HfSb2 (space group Pnnm), (010) surface, 18.7 Å film / HISS (remark: doubtful: it includes the strain energy of another functional's geometry) / surface energy per unit area 0.97 J/m²
intermetallic Au6AgIn3 (space group P21/m, monoclinic), neutral Au-on-In antisite (next to 1 Ag and 8 Au), 40 atoms per supercell, pure elements as reference / DFT-PBEsol / E_form 0.67 eV